Simulation summary

Q: What does transition-state theory on optB88-vdW//r2SCAN+rVV10 give for methylsilane adsorbed on methylated amorphous SiO2 as a model for SiOCH, with 2.8 Si–CH3 nm⁻² and 1.4 OH nm⁻² (lateral cell area: 1.45 nm²) (remark: not checked against measurements; one patch of a glass that a learned potential made; the slab may have a lower form)?
A: The Arrhenius activation energy of molecular desorption at 250 °C is 0.46 eV, the decadic logarithm of the molecular desorption rate constant in s⁻¹ at 150 °C is 9.5, the decadic logarithm of the molecular desorption rate constant in s⁻¹ at 250 °C is 10.5, the decadic logarithm of the molecular desorption rate constant in s⁻¹ at 350 °C is 11.2 and the decadic logarithm of the molecular desorption rate constant in s⁻¹ at 450 °C is 11.7.